{"formula": "Ni3Pd3FeMn", "sg": "P4mm, no. 99", "xc": "DFT-PBEsol", "N(E) within ~0.4 eV of E_F [states/eV per atom]": 0.872, "degree of spin polarisation around E_F [%]": -27.78, "highest spin moment of any atom [μ_B]": 3.461}
{"formula": "CoMo5Ta6", "sg": "Immm, no. 71", "xc": "DFT-r2SCAN", "N(E) within ~0.4 eV of E_F [states/eV per atom]": 0.591, "Voigt–Reuss–Hill shear modulus [GPa]": 102.1, "E_VRH [GPa]": 268.1, "Hill-averaged Poisson ratio": 0.313, "polycrystalline longitudinal sound velocity [km s⁻¹]": 5.201, "polycrystalline transverse sound velocity [km s⁻¹]": 2.715}
{"formula": "Sc3S2", "sg": "R-3m, no. 166", "case": "neutral sulfur vacancy, 35-atom simulation cell", "xc": "DFT-HSE06", "N(E) within ~0.4 eV of E_F [states/eV per atom]": 0.601}
{"formula": "InPd5", "sg": "R32, no. 155", "case": "silver-on-palladium substitution (next to 2 In and 10 Pd), site fraction 1/20", "xc": "r²SCAN+rVV10", "remark": "doubtful", "N(E) within ~0.4 eV of E_F [states/eV per atom]": 0.738}
{"formula": "W2Nb3Ta3C4", "sg": "P3m1, no. 156", "case": "lead-on-tantalum substitution (site 2 of 3), site fraction 1/12", "xc": "DFT-HSE06", "N(E) within ~0.4 eV of E_F [states/eV per atom]": 0.280}
{"formula": "Ba3TaSn2O9", "sg": "P2/m", "case": "neutral O vacancy (site 4 of 4), 30-atom cell", "xc": "DFT-PBEsol", "N(E) within ~0.4 eV of E_F [states/eV per atom]": 0.009}
{"formula": "Zn2CuIrBa4", "sg": "P-6m2, no. 187", "xc": "DFT-r2SCAN", "N(E) within ~0.4 eV of E_F [states/eV per atom]": 0.758}
{"formula": "Al4Zr2C5", "sg": "R-3m", "xc": "DFT-r2SCAN", "N(E) within ~0.4 eV of E_F [states/eV per atom]": 0.153}
{"formula": "CrWN2", "sg": "Pmm2", "case": "Nb substituting for W, under -1.6% of biaxial strain in the (001) plane ({10-10} on the underlying hexagonal axes), 25% Nb", "xc": "r²SCAN+rVV10", "N(E) within ~0.4 eV of E_F [states/eV per atom]": 0.563}
{"formula": "AlRu2Nb", "sg": "Fm-3m, no. 225", "case": "bismuth-on-aluminum substitution, site fraction 1/8", "xc": "DFT-HSE06", "N(E) within ~0.4 eV of E_F [states/eV per atom]": 0.473}
{"formula": "AuMgBa", "sg": "P-6m2, no. 187", "case": "neutral gold-on-magnesium antisite defect, 24-atom simulation cell", "xc": "DFT (LDA)", "N(E) within ~0.4 eV of E_F [states/eV per atom]": 0.662}
{"formula": "AlFe", "sg": "Pm-3m, no. 221", "case": "niobium-on-aluminum substitution, site fraction 1/16", "xc": "DFT-PBEsol", "N(E) within ~0.4 eV of E_F [states/eV per atom]": 1.106, "degree of spin polarisation around E_F [%]": -50.68, "highest spin moment of any atom [μ_B]": 0.885}
{"formula": "TiZr4HfN6", "sg": "Pm, no. 6", "case": "neutral nitrogen vacancy (next to 2 Hf, 1 Ti and 3 Zr), 24-atom simulation cell", "xc": "DFT-r2SCAN", "N(E) within ~0.4 eV of E_F [states/eV per atom]": 0.354}
{"formula": "Sc4Ru3In", "sg": "P4/mmm", "xc": "DFT-PBEsol", "N(E) within ~0.4 eV of E_F [states/eV per atom]": 0.523}
{"formula": "L12 Pt3Mn", "xc": "OFR2", "N(E) within ~0.4 eV of E_F [states/eV per atom]": 0.775, "degree of spin polarisation around E_F [%]": 27.41, "highest spin moment of any atom [μ_B]": 3.864, "experiment": "ordered moment = 3.6 μB (Cu3Au type, for Mn, 77 K, atomically ordered)"}
{"formula": "Pd7La", "sg": "Fm-3m, no. 225", "case": "neutral lanthanum vacancy, 32-atom simulation cell", "xc": "optB88-vdW", "remark": "doubtful", "N(E) within ~0.4 eV of E_F [states/eV per atom]": 1.203}
{"formula": "Ga3NiCa3", "sg": "P-1, no. 2", "case": "zirconium-on-calcium substitution (next to 6 Ga and 2 Ni), site fraction 1/12", "xc": "DFT-PBEsol", "N(E) within ~0.4 eV of E_F [states/eV per atom]": 0.637}
{"formula": "Nb4Se7S", "sg": "P3m1, no. 156", "xc": "DFT (LDA)", "N(E) within ~0.4 eV of E_F [states/eV per atom]": 0.556}
{"formula": "TaZrLaN3", "sg": "P2_1/m, no. 11", "case": "neutral lanthanum vacancy, 24-atom simulation cell", "xc": "r²SCAN+SOC", "N(E) within ~0.4 eV of E_F [states/eV per atom]": 0.325}
{"formula": "In2Pd3La", "sg": "P6_3/mmc, no. 194", "case": "neutral lanthanum self-interstitial, 36-atom simulation cell", "xc": "MS-B86bl", "N(E) within ~0.4 eV of E_F [states/eV per atom]": 0.497}
{"formula": "NbPbO3", "sg": "Pm-3m, no. 221", "case": "indium-on-lead substitution, 14.3% In doping", "xc": "DFT (LDA)", "N(E) within ~0.4 eV of E_F [states/eV per atom]": 0.325}
{"formula": "Pb3Cu2Ti3", "sg": "P-62m, no. 189", "xc": "DFT-PBEsol", "N(E) within ~0.4 eV of E_F [states/eV per atom]": 0.820}
{"formula": "AuCu2SiS4", "sg": "I-42m", "case": "neutral Au vacancy, 32-atom cell", "xc": "MGGAC", "remark": "doubtful: the average over energy may be far from the value at the Fermi level itself, and can even change the other way", "N(E) within ~0.4 eV of E_F [states/eV per atom]": 0.605}
{"formula": "TiScBa2O6", "sg": "Fm-3m, no. 225", "xc": "OFR2", "N(E) within ~0.4 eV of E_F [states/eV per atom]": 0.669, "highest spin moment of any atom [μ_B]": 0.000}
{"formula": "Zr5C4N", "sg": "Immm, no. 71", "case": "neutral zirconium vacancy (site 3 of 3), 30-atom simulation cell", "xc": "DFT-PBEsol", "N(E) within ~0.4 eV of E_F [states/eV per atom]": 0.235}
{"formula": "Ni6BSi2", "sg": "P31m", "case": "Ge substituting for Si, 1 in 6", "xc": "DFT-HSE06", "N(E) within ~0.4 eV of E_F [states/eV per atom]": 0.290}
{"formula": "TaSn2TiS8", "case": "neutral sulfur vacancy (next to 2 Sn and 1 Ti) in a sheet, 36-atom simulation cell", "xc": "DFT-HSE06", "N(E) within ~0.4 eV of E_F [states/eV per atom]": 0.094}
{"formula": "Ga2CuSc2", "sg": "P4/mbm, no. 127", "xc": "SOGGA", "N(E) within ~0.4 eV of E_F [states/eV per atom]": 0.655}
{"formula": "PtZrSe2Te2", "sg": "P-3m1, no. 164", "case": "neutral tellurium self-interstitial, 24-atom simulation cell", "xc": "DFT-r2SCAN", "N(E) within ~0.4 eV of E_F [states/eV per atom]": 0.360}
{"formula": "Ni3Co5Si4", "sg": "Pm, no. 6", "xc": "r²SCAN+rVV10", "N(E) within ~0.4 eV of E_F [states/eV per atom]": 0.766}
{"formula": "Ti7C2N5", "sg": "R-3m, no. 166", "case": "oxygen-on-nitrogen substitution (site 2 of 3), 20% O doping", "xc": "DFT-r2SCAN", "N(E) within ~0.4 eV of E_F [states/eV per atom]": 0.426}
{"formula": "Heusler Co2MnSi", "xc": "r²SCAN+rVV10", "N(E) within ~0.4 eV of E_F [states/eV per atom]": 0.303, "degree of spin polarisation around E_F [%]": 86.84, "highest spin moment of any atom [μ_B]": 3.135, "experiment": "ordered moment = 3.6 μB (L21, for Mn)"}